HSE06 predicts that Be₃Hg₂Se₃Te₂ [Cm] ([010] axis strained by +2%, remaining dimensions unchanged) has a computed band gap of 1.38 eV.
HSE06+D3(BJ) predicts that VTi₃S₃Se₅ [P3m1] (uniaxial strain ε = +1.5% along [1-100]) has a computed band gap of 0.00 eV.